DFT results

Pd on Zn's site in zinc-blende ZnSe [F-43m] was studied in HSE06 hybrid DFT, where its maximum stable charge state, q_max equals 1 e and its lower end of the stable charge-state range equals -1 e.

Within RPBE ΔSCF on r2SCAN+rVV10 geometries, a surface Ni atom (bonded to 9 Ni, and to C of the adsorbate; 0.1 Å above the adsorbate-free surface's top heavy atom) beside the adsorbed product of the step ZnEt2 → ZnEt* + Et* on pristine Ni(111) (1.20 nm⁻² coverage) (remark: its lab check passed, but had no case like this; the product may have lower forms; about the mean of a spin-split line) is found to have a Ni 2p3/2 relative binding energy (substrate line set to zero) of -0.05 eV.

A Ga atom (bonded to 5 O at 1.85 to 2.21 Å) in amorphous Ga-Zn mixed oxide with a molar Ga-to-Zn ratio of 1:5 (no defects, quench #6) was studied in r2SCAN with semicore states (remark: such values missed their lab check; a learned potential made the glass), where its nuclear quadrupole coupling constant C_Q of ⁷¹Ga equals 15.6 MHz.

CF2 adsorbed on fluorinated hexagonal La2O3(0001), with 15.0 F per nm² (coverage 0.83 per nm², intact) was studied in ωB97M-V//r2SCAN+rVV10 (remark: not checked against measurements; one of several forms of this termination; the surface is metastable, as it has a lower form), where its adsorbate binding energy E_b (more negative = stronger binding) equals -0.53 eV.

Within HSE06 ΔSCF, an O atom (bonded to 1 Ga at 1.89 Å, 2 Zn at 2.05 to 2.06 Å and 1 In at 2.29 Å; 2.5 Å from the defect's centre; 5.7 Å into the amorphous InGaZnO4 from the other interface) at an O vacancy (charge 0; 6.4 Å into the amorphous InGaZnO4 from the interface) in a stack of amorphous Al2O3 on amorphous InGaZnO4 (remark: atoms' shifts narrowly missed their lab check; one small model of the interface) is found to have an O 1s core-level shift relative to the same atom in the defect-free structure of 0.22 eV.

Within HSE06 hybrid DFT, Sr_{Hf}–H_{i} in ordered Hf0.5Zr0.5O2 [#7] (polar orthorhombic phase, Hf and Zr in alternate (001) planes, charge 0, spin 1/2, about C1 symmetry, nucleus: Zr with 7 O at 2.02 to 2.31 Å, 2.1 Å from the atom with the most spin) (remark: this charge is never the stable one; the isotropic part is numerically unsure by about 3 MHz; the isotropic part lacks core polarization) is found to have an A(⁹¹Zr) principal value (smallest in magnitude) of 14.1 MHz, a zirconium-91 principal hyperfine coupling (intermediate in magnitude) of 15.4 MHz and a ⁹¹Zr hyperfine interaction tensor eigenvalue of greatest magnitude of 17.3 MHz.

A surface O atom (bonded to Si, and to Si of the adsorbate; 0.9 Å below the adsorbate-free surface's top heavy atom) beside reacted SiH3(NMe2) (split into C2H8NSi (on O) and H (on Si)) on dried amorphous SiO2 surface with strained, exposed Si and a free OH density of 1.4 nm⁻² (0.69 nm⁻² coverage) was studied in r2SCAN+rVV10 (remark: one small patch, and a learned potential made the glass; the surface is metastable, as it has a lower form; other products may be lower), where its d_O-Si equals 1.60 angstrom and its r(O_surf–Si_ads) equals 1.62 angstrom.

O substituting for As at the (111) coherent twin boundary in BAs [#216] (rotation twin, q = +1) was studied in HSE06 on r2SCAN geometries (VASP) (remark: not checked against measurements; uncertain by about 0.005 eV from the potential step across the fault), where its dopant segregation energy at the site closest to the fault plane, taken from the side of the polar fault with the lower dopant energy, negative values meaning segregation is favored equals 0.012 eV.

Within r2SCAN+rVV10 on r2SCAN geometries, an extra iridium atom in organosilicate glass (SiCOH) with one methyl group per three Si (in the 0 charge state, mean over the most stable site of each cell) (remark: not checked against measurements; the glass is a bond-switching model) is found to have an E_sol (ref. bulk Ir) of 4.04 eV and a solution energy relative to an isolated Ir atom of -3.53 eV.

Within r2SCAN+rVV10//rev-vdW-DF2, solid Ru(C17H29)(CO)2H (C17H29 has SMILES CC(C)c1c[c-](C(C)C)c(C(C)C)c1C(C)C) (molecular crystal, space group C2/c, 4 formula units per primitive cell, an ordered model of a disordered crystal) (remark: the same calculation in rev-vdW-DF2 missed its lab check on differences between like compounds) is found to have a ΔE_sub (static, no vibrations) of 124.1 kJ mol⁻¹ and a ΔH_sub(298 K) of 119.6 kJ mol⁻¹.

An ordered monolayer of the amine C10H6F17N (R-NH2 → RNH2*, R = 1H,1H,2H,2H-perfluorodecyl) on bare Pd(111) was studied in BEEF-vdW on rev-vdW-DF2 geometries (remark: this kind of calculation missed its lab check; r2SCAN+rVV10's magnetism here may be an artefact), where its surface coverage that minimizes the energy per molecule (out of 2.54, 3.05 and 3.81) equals 2.54 molecules/nm².

Within r2SCAN ΔSCF on r2SCAN+rVV10 geometries, a Cl atom (bonded to Al; Cl-Al 2.08 Å) of intact adsorbed Al2Cl6 on pristine Cu(111) (1.14 nm⁻² coverage) (remark: not checked against measurements; partly dissociated, with a bond stretched by over 18%; at best metastable, as a reacted form is lower) is found to have a Cl 2p3/2 BE shift, initial-state part (adsorbate-free surface WF added, reference: Cl bonded to Al in gas-phase Al2Cl6) of -0.62 eV.

An O atom (bonded to 2 Ga and 1 Zn; 2.92 Å from the defect) at an O vacancy with one H 2.9 Å away (charge -1; as H on metal; the missing O was bonded to 3 Ga; the metals nearest to the vacant site are Ga at 1.6 Å, Ga at 1.6 Å, Ga at 2.1 Å, Ga at 3.4 Å and Ga at 3.4 Å) in amorphous Ga-Zn mixed oxide with a molar Ga-to-Zn ratio of 5:1 was studied in r2SCAN meta-GGA (remark: such values missed their lab check; a learned potential made the glass; metals trap two of the electrons), where its ¹⁷O quadrupolar coupling constant C_Q equals 4.80 MHz and its EFG asymmetry parameter η equals 0.37.

an α-In2Se3-type monolayer of Ga2S2Se (S-Ga-Se-Ga-S from the bottom) (single-domain polarization reversal in a frozen cell, starting from fourfold metal below, sixfold above, reaction coordinate s = path length in all-atom coordinates) was studied in r2SCAN+rVV10 (remark: not checked against measurements), where its height of the middle anion above the metals' mean at s = 2.11 Å equals 0.00 angstrom.

A Si atom (bonded to 3 Si at 2.35 to 2.63 Å and 1 Ge at 2.40 Å; 2.1 Å from the defect's centre; 2.1 Å into the Si0.5Ge0.5 from the interface) at a Ge vacancy (charge -2; 3.5 Å into the Si0.5Ge0.5 from the interface) in a stack of pseudomorphic Si0.5Ge0.5 on Si(001) was studied in PBEsol ΔSCF on HSE06 geometries (remark: atoms' shifts narrowly missed their lab check; one small model of the interface; the frozen core made Si's shifts 12% too large in test molecules), where its Si 2p core-level shift relative to the mean binding energy inside defect-free Si0.5Ge0.5 equals -0.59 eV, its Si 2p core-level shift in the initial-state approximation, relative to the average for atoms inside the Si0.5Ge0.5 in the absence of the defect equals -0.41 eV and its final-state shift ΔE_fin(Si 2p) relative to the defect-free Si0.5Ge0.5 interior mean equals -0.18 eV.

a free-standing (001) film of 6 cation layers cut from monoclinic (P21/c) Hf0.5Zr0.5O2 (Hf and Zr in alternate planes, 2×1 cell, bare, doped with 1 La for Hf and 1 F for O per 53 Å² cell, dopants in the middle layers) was studied in r2SCAN+rVV10 (remark: not checked against measurements), where its average change in bond vectors upon doping, cation layer 1 counted from the side whose vacuum level is higher before doping equals 0.14 angstrom, its average change in bond vectors upon doping, cation layer 2 counted from the side whose vacuum level is higher before doping equals 0.25 angstrom, its average change in bond vectors upon doping, cation layer 3 counted from the side whose vacuum level is higher before doping equals 0.28 angstrom, its average change in bond vectors upon doping, cation layer 4 counted from the side whose vacuum level is higher before doping equals 0.13 angstrom, its average change in bond vectors upon doping, cation layer 5 counted from the side whose vacuum level is higher before doping equals 0.07 angstrom and its average change in bond vectors upon doping, cation layer 6 counted from the side whose vacuum level is higher before doping equals 0.04 angstrom.